DFT results

According to r2SCAN, BiGeTe3 (space group P-31m) has a formation energy of -0.2 eV per atom.

According to r²SCAN+rVV10, interstitial B in Cd5TeSe4 (space group P3m1) has a volume that one added B atom takes up of -7.8 Å³ and a change of the cell's net moment with one B atom added of 0.00 μB.

According to r2SCAN, Al4SnO7 (aluminum tin oxide) (space group Pmn21) has a volume of 14 Å³ per atom.

At the r2SCAN level, FeCo2 (space group P-3m1) shows a volume of 11 Å³ per atom.

At the r²SCAN+rVV10 level, Nd5AgTe4 (neodymium silver telluride) (space group Immm) shows a formation energy of -1.4 eV per atom.

At the r2SCAN level, the (0001) surface of Y2Pt3Cu (space group R-3m) shows a surface energy of 1.5 J/m².

At the r2SCAN level, the Ag-Au-Cd compound Ag3AuCd (space group Cm) shows a shear modulus of 28 GPa and a Young's modulus of 77 GPa.

At the r²SCAN+rVV10 level, LiCd2InTe4 (space group I-42m) shows a density of 5.25 g/cm³, an energy above competing phases of -1 meV/atom and a cohesive energy of 2.73 eV/atom.

At the r²SCAN+rVV10 level, ScAgPo2 (space group P3m1) shows a volume of 31 Å³ per atom.

At the r2SCAN level, Tl4Au6Se5 (space group P31m) shows a volume of 29 Å³ per atom.

According to r2SCAN, the Cu-Pb compound Cu3Pb (space group Pmmn) has a magnetic moment of 0.0 μB per atom.

At the r2SCAN level, RbDyMgSe3 (rubidium dysprosium magnesium selenide) (space group Cmcm) shows a density of 4.68 g/cm³ and an energy above competing phases of 28 meV/atom.

According to r2SCAN, the (11-22) surface of Pd5AuIn3 (space group P63/mcm) has a work function of 4.5 eV.

At the BEEF-vdW level, WP2 (tungsten diphosphide) (space group Cmc21) (compare: structure) shows a formation energy in BEEF-vdW of -0.347 eV per atom, a spread of the formation energy over BEEF-vdW's ensemble of 0.154 eV per atom, a spread of the energy above the lower structure in its try's report of 76 meV per atom and a share of the ensemble in which it lies below the lower structure in its try's report of 54 %.

At the r2SCAN level, the Fe-Ni compound Fe3Ni (space group Cmmm) shows a formation energy of 0.0 eV per atom.

At the DD-r²SCANH with spin-orbit coupling level, CuAu-ordered GaAlAs2 (space group P-4m2) shows a theoretical band gap of 1.9 eV.